Task: estimate the DD-r²SCANH with spin-orbit coupling result for ZrPtSn in F-43m.
Answer: calculated energy gap 1.24 eV

Task: estimate the r²SCAN+rVV10 result for orthorhombic K₂LiAuS₂ in Cccm.
Answer: magnetic moment per atom 0.00 μB/atom

Q: What does r²SCAN+rVV10 give for CaCd2Sb2 in P-3m1?
A: The E_form is -0.58 eV per atom.

Task: estimate the DFT-r2SCAN result for rhombohedral rubidium zirconium phosphate in R-3c.
Answer: ρ 3.42 g cm⁻³, energy above the convex hull of competing phases -45 meV atom⁻¹ and cohesive energy (E_coh) 6.10 eV per atom
When it is measured, the density is 3.51 g/cm³ (single crystal, directly measured density).

Q: What does DFT-HSE06 give for chalcopyrite silver gallium ditelluride?
A: The calculated energy gap is 1.18 eV.
When AgGaTe2 (I-42d) is measured, the band gap is 1.31 eV (chalcopyrite, 300 K, direct).

Q: What does r²SCAN+rVV10 give for trigonal Zr₃N₂I₄ in P3m1?
A: The E_form is -1.45 eV per atom.

Task: estimate the DFT-r2SCAN result for β-LiSn in I41/amd.
Answer: hyperbolic window width ΔE 0.00 eV, CIE 1976 a,b chroma 4, L* value 82, a* (+ red, − green) -1, CIELAB yellow-blue coordinate b* -4 and minimum principal-axis plasma energy ħω_p,min 4.82 eV

Task: estimate the r²SCAN+rVV10, from the Fermi surface result for TlTa2S4 in R-3m.
Answer: ⟨ω_p⟩ 3.43 eV